Simulation summary

compound & space group & system & theory & remark & result \\
\hline
ordered Ga₀.₄Al₀.₆N & R3m & at 2 GPa & r²SCAN & - & unit-cell edge length a 3.117 Å; lattice parameter c 38.19 Å; D_calc 4.501 g/cm^3; nearest-neighbor distance averaged over all atoms 1.893 Å; shortest Al–X distance (X in the first shell) 1.876 Å; longest Al–neighbour distance in the first coordination sphere 1.901 Å \\
MgPt2Al & P4/mmm & on the lattice of MgAu2Al & BEEF-vdW & without LO-TO splitting & ω_max(Γ) 240 1/cm \\
ZnO2 & Pa-3 & -4.5% biaxial strain in the (001) plane & HSE06 & - & calculated lowest direct bandgap 4.495 eV \\
RuRhZnSn & F4̄3m & - & r²SCAN+SOC & - & ΔH_f -0.33 eV/atom \\